Ru(10-10) with a terrace Cl coverage of 1.1 nm⁻², etch step *RuO2Cl + *Cl → RuO2Cl2(g) (the Ru is an adatom, and takes Cl from the terrace), 0.92 nm² cell by rev-vdW-DF2//r2SCAN+rVV10 (remark: not checked against measurements; its electronic state is in doubt; r2SCAN+rVV10's magnetism here may be an artefact) => reaction energy (to the separated products) 7.67 eV, reaction energy (to the adsorbed products, before desorption) 0.40 eV, desorption energy of the gaseous product 7.27 eV, reaction energy (to the adsorbed product in its lowest form found) 0.33 eV, desorption energy of the gaseous product (from its lowest adsorbed form found) 7.34 eV
pristine Ni(111) surface, etch step CCl4(g) → CCl3 (on 3 Ni) + Cl (on 3 Ni), where the CCl3 is held only through its Cl, with no bond from its C to the surface (CCl4 breaking its C-Cl bond), 0.83 nm² cell by r2SCAN+rVV10 (remark: not checked against measurements; a far lower form of the product probably exists) => reaction energy (from the separated reactants to the product) -2.61 eV